formula & space group & case & method & remark & result \\
\hline
gaseous RuF3(OH)⁻ & - & quartet, anion of: trifluoro(hydroxo)ruthenium & ωB97X-D3(BJ) & - & E_ZPE 0.527 eV; lowest harmonic vibrational frequency 116 cm^-1; highest harmonic vibrational frequency 3864 cm^-1 \\
InAs & - & Nb dopant on an In site (NbIn) & HSE06 hybrid DFT & a charge may not be stable; this method missed its lab check & most positive thermodynamically stable charge state 2 e \\
gas-phase dissociative ionization e⁻ + AsEt3 → AsEt2 + C2H5⁺ + 2 e⁻ & - & - & CCSD(T)//ωB97X-D3(BJ) & not checked against measurements & thermodynamic threshold energy at 0 K 10.75 eV \\
wurtzite GaN & P63mc & interstitial Mg, with the pure elements as reservoirs & rev-vdW-DF2 with HSE06 band edges & a lower state may be missing; not checked against measurements & energy of defect formation with the Fermi level at the gap centre 2.36 eV; most stable charge state with the Fermi level at midgap 2 e \\
amorphous multicomponent oxide with In, Ga and Zn cations in a mole ratio of 2:1:2 & - & Zn atom (bonded to 4 O; 2.69 Å from the defect) at an O vacancy holding two H (charge +2; as one H on metal and a hydroxyl; the missing O was bonded to 2 In and 2 Zn; nearest metals In at 2.2 Å, In at 2.6 Å, Zn at 2.7 Å, Zn at 3.0 Å and In at 3.8 Å) & HSE06 on r²SCAN geometries & such values missed their lab check; a learned potential made the glass; the structure isn't a minimum in HSE06; the sign means little, as η is near 1 & QCC C_Q for Zn-67 -38.8 MHz \\
free-standing Hf0.5Zr0.5O2 slab (parent phase: antipolar orthorhombic Pbca, orientation: (010), cation layers: 6) & - & indexed with a = 10.0 Å, b = 5.2 Å, c = 5.1 Å, alternating Hf/Zr planes, +1.5% in-plane biaxial strain, unpassivated & r²SCAN+rVV10 & not checked against measurements & separation of cation layers 1 and 2 (layer 1 at the face with the higher vacuum level) 2.494 Å; separation of cation layers 2 and 3 (layer 1 at the face with the higher vacuum level) 2.605 Å; separation of cation layers 3 and 4 (layer 1 at the face with the higher vacuum level) 2.601 Å; separation of cation layers 4 and 5 (layer 1 at the face with the higher vacuum level) 2.606 Å; separation of cation layers 5 and 6 (layer 1 at the face with the higher vacuum level) 2.480 Å \\
dissociation of Mo(NH2)F2* into MoF2* and NH2* on Mo/N-terminated β-Mo2N(001) & - & - & rev-vdW-DF2 & this method puts whole depositions too far uphill & reaction energy for separately adsorbed reactants and products 0.30 eV \\
gaseous Rh(CO)⁻ & - & singlet, anion of: carbonylrhodium & ωB97X-D3(BJ) & - & E_ZPE 0.204 eV \\
the reaction cyclo[C(CCH3)CHCHCHCH]* → cyclo[C(CCH3)CCHCHCH]* + H* on Al/Ni-terminated NiAl(110) & - & - & r²SCAN+rVV10//rev-vdW-DF2 & not checked against measurements & reaction energy for separately adsorbed reactants and products -0.10 eV \\
amorphous SiO2 after drying, with exposed, strained Si and a free OH coverage of 1.4 per nm² & - & reaction O-H* + PCl3 → O-PCl2* + HCl, surface cell area 1.45 nm², p = 10 Pa & transition-state theory on HSE06-D3(BJ)//r²SCAN+rVV10 & r2SCAN+rVV10 missed its lab check on sticking probabilities; one patch of a glass that a learned potential made; the slab has a lower form; with estimated vibrations & lg(k/s⁻¹) for the reaction starting from the adsorbed state, 250 °C -3.0 \\
amorphous InZnO_x (In/Zn = 1/1) & - & O atom (bonded to 3 In and 1 Zn; 2.90 Å from the defect) at an O vacancy holding two H (charge +2; as one H on metal and a hydroxyl; the missing O was bonded to 3 In and 1 Zn; nearest metals Zn at 1.9 Å, In at 2.2 Å, In at 2.2 Å, In at 2.7 Å and Zn at 3.3 Å) & HSE06 on r²SCAN geometries & such values missed their lab check; a learned potential made the glass; the structure isn't a minimum in HSE06 & electric quadrupole coupling constant C_Q of the O-17 nucleus 3.95 MHz \\
β-Ga2O3 & C2/m & Zn on Ga's site, charge +1, spin 1, on the Ga site with 4 O at a mean 1.84 Å, about Cs symmetry, nucleus: Ga with 6 O at 1.93 to 2.09 Å, 3.36 Å from the atom with the most spin, mean of 2 alike & HSE06 hybrid DFT & the isotropic part lacks core polarization & smallest-magnitude principal value of the ⁶⁹Ga hyperfine tensor -8.86 MHz; middle principal value of A(⁶⁹Ga) by magnitude -9.32 MHz; largest-magnitude principal value of the ⁶⁹Ga hyperfine tensor -9.61 MHz \\